YAsS3 (space group #40), T = 600 K; r2SCAN+rVV10; median free path of the heat carriers: 4.6 nm; median group velocity v_g of the heat carriers: 1.9 km s⁻¹; median relaxation time τ of the heat carriers: 2.3 ps
SrAl2Sb2O7 (space group #155); r2SCAN; largest thickness-shear coupling k²: 1.3 %; largest effective e_31 of a substrate-clamped film: 0.28 C/m²; (e_31,f²/ε)_max: 1.0 GPa
InSbSe (space group Cm), at 300 K; r2SCAN+rVV10; 50% quantile of the κ_L-weighted phonon frequency distribution for a 100 nm grain size: 41 cm-1; 90% quantile of the κ_L-weighted phonon frequency distribution for a 100 nm grain size: 75 cm-1
InSe (space group #58), T = 600 K; r2SCAN+rVV10; phonon thermal conductivity: 1.9 W m-1 K-1; lattice contribution to thermal conductivity in the isotopically pure limit: 1.9 W m-1 K-1; phonon thermal conductivity for a grain size of 100 nm: 1.4 W m-1 K-1; lattice thermal diffusivity α_L: 1.2 mm²/s; C_V per unit volume: 1.56 MJ/(m³ K); C_v-weighted anharmonic phonon linewidth as % of frequency: 3.5